First-principles data

PBE run on ordered W0.5Mo0.5O3 [Amm2, no. 38], under 4.5 GPa pressure (remark: doubtful) finished: electron effective mass m* = 0.43 mₑ
PBE run on Ni2Ag3Sn2 [Pnma, no. 62] finished: total magnetic moment per atom = 0.00 μ_B/atom
PET-OMAD-S+D3(BJ) (machine-learned potential) run on Na2O [Pn-3m, no. 224], lattice fixed to that of Ag2O finished: C11 = 67.13 GPa, C12 = 69.98 GPa, C44 = 25.90 GPa
GFN1-xTB (tight binding) run on fluorite-type CoSi2, (001) plane strained biaxially by -1% finished: lowest q = 0 optical phonon frequency ν_opt (minus sign if imaginary) = 294.1 cm⁻¹
MACE-MPA-0 (machine-learned potential) run on Ge2Sb2SeTe4 [Cm, no. 8] finished: lowest q = 0 optical phonon frequency ν_opt (minus sign if imaginary) = -112.2 cm⁻¹
PET-OMAD-S (machine-learned potential) run on Cu2GaScO4 [P-3m1], +3.6% shear strain between [11-20] and [0001] finished: energy difference ΔE with respect to the unstrained lattice = 0.853 meV per atom, τ_shear = 0.697 GPa
PBEsol run on FeNiBP [Pm], at 6 GPa finished: volume per atom = 9.2 Å³/atom
PBE0@PBE run on MgZnSnSiO6 [R3], on the lattice of MgZnGeSiO6 finished: calculated Eg^dir = 5.713 eV